{"compound": "1T''-VTe2", "space_group": "C2/m", "method": "PBEsol+DMFT", "largest long-lived d-shell local moment in the paramagnetic state [μ_B]": 0.921, "maximum equal-time d-shell moment [μ_B]": 2.116, "quasiparticle mass enhancement": 1.657}
{"compound": "Al₃Ni₂Ru₃Ti₂ (110)", "space_group": "P4mm, no. 99", "system": "4.3 Å thick film", "method": "PBEsol+DMFT", "largest long-lived d-shell local moment in the paramagnetic state [μ_B]": 0.171, "maximum equal-time d-shell moment [μ_B]": 1.577, "quasiparticle mass enhancement": 1.200}
{"compound": "monoclinic La₂MnNiO₆ (010)", "system": "8.1 Å thick film", "method": "PBEsol+DMFT", "largest long-lived d-shell local moment in the paramagnetic state [μ_B]": 2.949, "maximum equal-time d-shell moment [μ_B]": 3.145}
{"compound": "K₂LaO₆Ru", "space_group": "Fm3̄m, no. 225", "system": "Va_K⁰, cell size N_atoms = 30", "method": "PBEsol+DMFT", "largest long-lived d-shell local moment in the paramagnetic state [μ_B]": 0.429, "maximum equal-time d-shell moment [μ_B]": 1.740}
{"compound": "AlCo₂Ir₂Ti₂Zn", "space_group": "P4̄m2, no. 115", "method": "PBEsol+DMFT", "largest long-lived d-shell local moment in the paramagnetic state [μ_B]": 0.451, "maximum equal-time d-shell moment [μ_B]": 1.567}
{"compound": "CaGe₂O₅", "space_group": "P1̄, no. 2", "system": "Nb_Ca, 16.7% Nb doping", "method": "PBEsol+DMFT", "largest long-lived d-shell local moment in the paramagnetic state [μ_B]": 1.884, "maximum equal-time d-shell moment [μ_B]": 2.092}
{"compound": "In₂Ni₂Sr (001)", "space_group": "C2/m, no. 12", "system": "9.6 Å thick film", "method": "PBEsol+DMFT", "largest long-lived d-shell local moment in the paramagnetic state [μ_B]": 0.076, "maximum equal-time d-shell moment [μ_B]": 0.941, "quasiparticle mass enhancement": 1.223}
{"compound": "AuCo₂S₄", "space_group": "I4₁/amd, no. 141", "system": "Mg_Co, 1 in every 8 substituted", "method": "PBEsol+DMFT", "largest long-lived d-shell local moment in the paramagnetic state [μ_B]": 0.154, "maximum equal-time d-shell moment [μ_B]": 1.331}
{"compound": "MnPd₄ (001)", "space_group": "I4/m, no. 87", "system": "5.9 Å thick film", "method": "PBEsol+DMFT", "remark": "not the ground state", "largest long-lived d-shell local moment in the paramagnetic state [μ_B]": 4.249, "maximum equal-time d-shell moment [μ_B]": 4.309}
{"compound": "Co3Si", "system": "(100) film, about 8 Å thick, with Fe for the outermost Co", "method": "PBEsol+DMFT", "remark": "doubtful: the cells may differ in a second way, such as a distortion that only some of them made, so their differences needn't come from the stated change", "largest long-lived d-shell local moment in the paramagnetic state [μ_B]": 2.207}
{"compound": "AsCaMn₂N", "space_group": "Cmcm, no. 63", "system": "Va_As⁰, cell size N_atoms = 30", "method": "PBEsol+DMFT", "largest long-lived d-shell local moment in the paramagnetic state [μ_B]": 4.443, "maximum equal-time d-shell moment [μ_B]": 4.509}
{"compound": "Mn2ZnGa9", "space_group": "Cm", "system": "close pair", "method": "PBEsol+DMFT", "largest long-lived d-shell local moment in the paramagnetic state [μ_B]": 1.706, "maximum equal-time d-shell moment [μ_B]": 2.465}
{"compound": "CuFePd₂ (100)", "space_group": "I4/mmm, no. 139", "system": "3.9 Å thick film", "method": "PBEsol+DMFT", "largest long-lived d-shell local moment in the paramagnetic state [μ_B]": 2.961, "maximum equal-time d-shell moment [μ_B]": 3.047}
{"compound": "MoRu₆", "system": "thin film exposing the (001) face, around 12 Å thick, {210} surface in the parent cubic setting, substitutional Co on the outermost Ru sites", "method": "PBEsol+DMFT", "largest long-lived d-shell local moment in the paramagnetic state [μ_B]": 0.860, "maximum equal-time d-shell moment [μ_B]": 1.765, "quasiparticle mass enhancement": 1.613}
{"compound": "CrTe₄Ti₂", "system": "thin film exposing the (110) face, ~7 Å thick, indexed on the ordered crystal's axes", "method": "PBEsol+DMFT", "largest long-lived d-shell local moment in the paramagnetic state [μ_B]": 4.057, "maximum equal-time d-shell moment [μ_B]": 4.178}
{"compound": "CuMnSnSe4", "space_group": "Imma", "method": "PBEsol+DMFT", "largest long-lived d-shell local moment in the paramagnetic state [μ_B]": 3.587, "maximum equal-time d-shell moment [μ_B]": 3.766}